crystal, case, theory, remark, ²⁵Mg Fermi contact term a_iso [MHz], axial component b of the ²⁵Mg hyperfine tensor (A∥ = A_iso + 2b) [MHz]
MgO, "Ag on the Mg site (Ag(Mg)), charge 0, spin 1/2, about D4h symmetry, nucleus: Mg with 6 O at 2.09 to 2.13 Å, 2.99 Å from the atom with the most spin, mean of 8 alike", r²SCAN on HSE06 geometries, the isotropic part lacks core polarization, 0.63, -0.10